Calculated properties

We ran PET-OMat-S (machine-learned potential) on Al on the Zn site (Al_Zn) (4-fold site) in monoclinic Ba2Zn3In2 [C2/m] (1 in every 12 substituted) and found that its substitutional energy is 0.08 eV.

We ran HSE on Y on the Ca site (Y_Ca) in orthorhombic Ca2CuO3 [Immm] (1 in every 10 substituted) and found that its density of states within about 0.4 eV of the Fermi energy is 0.125 states/eV per atom.

We ran HSE on rhombohedral PrAlH6(11-20) [R-3m] (t_film = 12.6 Å) and found that its electron affinity χ is 3.03 eV.

When cubic LiWF6 [Fm-3m] is calculated with r²SCAN (remark: doubtful: the average over energy may be far from the value at the Fermi level itself, and can even change the other way), the density of states within about 0.4 eV of the Fermi energy is 0.982 states/eV per atom.

When L21 MnCo2Sn is calculated with HISS (remark: doubtful: the run may have ended in a false, metastable or unconverged electronic or spin state), the density of states within about 0.4 eV of the Fermi energy is 0.338 states/eV per atom, the degree of spin polarisation around EF is -49.17 % and the largest local magnetic moment (spin contribution) is 4.332 μ_B. Measurements on it find an ordered moment of 3.6 μB (L2_1, for Mn).

We ran MACE-MPA-0 (machine-learned potential) on Re on the Au site (Re_Au) in B11 TiAu [P4/nmm] (1 in every 16 substituted) and found that its substitutional energy is 1.40 eV.

We ran r2SCAN+D3(BJ)-ATM on orthorhombic KCuO2(100) [Cmcm] (t_film = 6.7 Å) and found that its valence band maximum below the vacuum level is 3.95 eV.

When trigonal In4P2AsSb(11-20) [P3m1] (t_film = 4.3 Å) is calculated with HSE, the calculated smallest direct gap is 2.416 eV.

When monoclinic Ag8Sn3(100) [C2/m] (t_film = 9.1 Å) is calculated with HISS, the calculated energy band gap is 0.00 eV.

When the (0001) surface of MgNi3 [P63/mmc] (4.1 Å film) is calculated with SOGGA, the work function is 4.17 eV.

When orthorhombic Cu3GeO4(010) [Pmn2_1] (t_film = 10.9 Å) is calculated with GGA-PBEsol, the γ_surf is 0.35 J m⁻².

We ran LDA on tetragonal MoPtNi2(100) [I4/mmm] (t_film = 5.6 Å) and found that its density of states within about 0.2 eV of the Fermi energy is 1.169 states/eV per atom.

We ran HSE on a neutral vacant Cs site (Va_Cs) (16-fold site) in orthorhombic Cs4Cu2SbBi [Amm2] (32-atom simulation cell) and found that its calculated widest DOS gap near the Fermi level EF is 1.351 eV, its calculated E_LUMO − E_HOMO is 0.000 eV, its net magnetic moment of the simulation cell (spin only) is 1 μ_B and its largest local magnetic moment (spin contribution) is 0.096 μ_B.

When Ag on the W site (Ag_W) (15-fold site) in monoclinic W5Si3 [C2/c] (1 in every 20 substituted) is calculated with GGA-PBEsol, the substitutional energy is 1.79 eV.

When V substituting for Nb (site 2 of 2) in Nb2C [Pnma] (1 in 16) is calculated with MACE-MPA-0 (machine-learned potential), the substitutional energy is 0.11 eV.

We ran LDA on a neutral Tl-on-Rb antisite (Tl_Rb) in orthorhombic RbTl3I4 [Cmmm] (32-atom simulation cell) and found that its calculated widest DOS gap near the Fermi level EF is 1.997 eV and its calculated E_LUMO − E_HOMO is 1.997 eV.